Computed values

Ge2Mn6SiSn3Y in P-6m2, No. 187 by PBEsol (remark: doubtful: it includes the strain energy of another functional's geometry) -> energy of mixing from YMn6Sn4Ge2 and YMn6Si4Ge2 in the P6/mmm structure 32.13 meV/atom
Ge2Mn6Si2Sn2Y in P6/mmm, No. 191 by r²SCAN (remark: doubtful: it includes the strain energy of another functional's geometry) -> energy of mixing from YMn6Sn4Ge2 and YMn6Si4Ge2 in the P6/mmm structure 67.97 meV/atom
YMn6SnSi3Ge2 in P-6m2 by PW91 (remark: doubtful: it includes the strain energy of another functional's geometry) -> energy of mixing from YMn6Sn4Ge2 and YMn6Si4Ge2 in the P6/mmm structure 53.95 meV/atom